compound & space group & case & method & ionization energy [eV] \\
\hline
SnCd$_2$F$_6$ (100) surface & I4/mmm, #139 & film 7.9 angstroms in thickness & optB88-vdW & 6.0 \\
MgCdSe$_2$ (110) surface & I$\bar{4}$2d, #122 & film 4.2 angstroms in thickness & DFT-r2SCAN & 6.3 \\
RbBSe3 & P21/c & (001) surface, 11.9 Å film & DFT-PBE & 4.5 \\
Au$_2$O$_3$ (010) surface & Fdd2, #43 & film 12.8 angstroms in thickness & DFT-PBEsol & 6.6 \\
GeBiSbTe4 & R3m & sheet, 1 layer & optB86b-vdW & 5.1 \\
orthorhombic PdS$_2$ & - & two-dimensional crystal, 3L & DFT (LDA) & 5.2 \\
LaCuOSe (100) surface & P4/nmm, #129 & film 6.0 angstroms in thickness & DFT-PBEsol & 3.3 \\
AlNO4 & P21 & (001) surface, 7.9 Å film & DFT-PBEsol & 8.2 \\